When ZrNbW<sub>4</sub>Cr<sub>2</sub>N<sub>4</sub> (space group I4mm) (uniaxially strained by +2.4% along [001], zero transverse strain) is calculated with OFR2, the computed band-gap energy is 0.00 eV.
When Cr<sub>2</sub>ZnN (space group P6<sub>3</sub>/mmc) is calculated with MS0, the computed band-gap energy is 0.00 eV.
We ran LDA on MgSn<sub>2</sub>Se<sub>2</sub>Te (space group Fmm2) and found that its computed band-gap energy is 0.15 eV.
We ran PBEsol+DMFT on Mg<sub>2</sub>CoZn<sub>3</sub> (space group R-3m) (sheared by +3.6% between the [11-20] and [1-100] axes) and found that its computed band-gap energy is 0.00 eV.